Crystal; Symmetry; System; Functional; Remark; Result
EI fragmentation pathway BaBr + e⁻ → Ba⁺ + Br + 2e⁻ (gas phase); -; -; PBE0-D3(BJ)//ωB97X-D3(BJ); not checked against measurements; thermochemical reaction threshold ΔE(0 K) 9.31 eV
gaseous SnMe2(SiH3)⁺; -; cation of: dimethyl(silyl)tin; ωB97M-V//ωB97X-D3(BJ); -; spin degeneracy of the electronic ground state 1
the aqueous equilibrium [Ge(OH)4] + C2H4O3 ⇌ [Ge(C2H2O3)(OH)2(H2O)] + H2O; -; ligand, in any protonation state: glycolate; PBE0-D3(BJ)/SMD//B3LYP-D4 with 12 explicit outer waters; not checked against measurements, and ωB97M-V/SMD's mean absolute error on binding constants is 1.8 log units; log_10 K (25 °C) 3.4
amorphous In-Ga-Zn-O (In:Ga:Zn = 10:1:1); -; In atom (bonded to 6 O at 2.08 to 2.30 Å), non-defective cell, melt-quench realization 4; r²SCAN with semicore states; "such values missed their lab check, which had only other elements; a learned potential made the glass; the sign means little, as η is near 1"; nuclear quadrupole interaction constant C_Q(¹¹⁵In) 140 MHz
bare Mo(110); -; "reaction Hf(NMe2)4 → C8H23HfN4* + H* (by C-H scission; Hf(NMe2)4 = tetrakis(dimethylamido)hafnium) at a full inhibitor layer of aniline (bound by aniline → C6H6N* + ½ H2; 2.6 per nm²), 1.54 nm² cell"; optB88-vdW//r²SCAN+rVV10; not checked against measurements; "transition-state energy relative to the separated reactants 0.66 eV; activation energy from the adsorbed state 1.69 eV; TS energy on the inhibited surface relative to that on the uninhibited surface, each at its best site 3.43 eV"
Hf; P63/mmc; Cu migration by the vacancy mechanism, on Hf's site, paired with a vacancy of Hf; RPBE on r²SCAN geometries; the same calculation in r2SCAN missed its lab check on differences between solutes; "Q with thermal equilibrium vacancies 2.87 eV; activation energy for diffusion with a frozen-in vacancy concentration 0.62 eV"
neutral Cu atom interacting with a neutral As atom in vacuum; -; energy: CM frame, scattering: classical, potential: repulsive part, state: lowest found; scalar-relativistic PBE0; not checked against measurements; "σ_m at 100 eV 3.60 Å²; σ_m at 300 eV 2.31 Å²; σ_m at 1000 eV 1.27 Å²; σ_m at 3000 eV 0.645 Å²"
one N atom replacing one O atom in amorphous In-Ga-Zn oxide (In:Ga:Zn atomic ratio 2:1:1); -; mean value over the sites; DFT-HSE06; "a learned potential made the glass; not checked against measurements, and a related check on crystals missed; a single hole may be bound too weakly"; "E_c − ε(0/+1) 0.70 eV; E_c − ε(-1/0) 0.82 eV; ε(0/+1) − E_v 1.62 eV; ε(-1/0) − E_v 1.50 eV"